Computed values

| formula | system | theory | remark | change in E_ads with respect to the pristine surface (positive = less strongly bound) [eV] |
|---|---|---|---|---|
| MoOCl3 adsorbed on Mo(110) precovered with 5.3 Cl per nm² | 1.12 nm² cell | RPBE//rev-vdW-DF2 | the same calculation in rev-vdW-DF2 missed its lab check on clean surfaces; the layer rearranges into a higher form than its reference, and a lower one may exist; it may split as it lands; an adsorbed state may be short-lived | 1.85 |
| NH3(ad) on a Rh(111) slab preloaded with 1.3 acac ligands per nm² | 1.57 nm² cell, acac: acetylacetonate | optB88-vdW//rev-vdW-DF2 | the same calculation in rev-vdW-DF2 missed its lab check on clean surfaces; the clean surface's cell may differ in width | -0.17 |
| HCl adsorbed on Ir(111) already carrying 5.8 CO adsorbates per square nanometre | 1.03 nm² cell | r2SCAN+rVV10//rev-vdW-DF2 | the same calculation in rev-vdW-DF2 missed its lab check on clean surfaces; it binds differently on the clean surface | 0.04 |
| CH3OH on Ru(0001) at an initial Cp coverage of 1.9 nm⁻² | 1.59 nm² cell | optB88-vdW//rev-vdW-DF2 | the same calculation in rev-vdW-DF2 missed its lab check on clean surfaces; the clean surface's cell may differ in width | 0.16 |
| atomic H adsorbed on Al/Ni-terminated NiAl(110) precovered with 1.8 Ni(Cp) per nm² | 1.64 nm² cell | r2SCAN+rVV10//rev-vdW-DF2 | the same calculation in rev-vdW-DF2 missed its lab check on clean surfaces; the clean surface's cell may differ in width | -0.09 |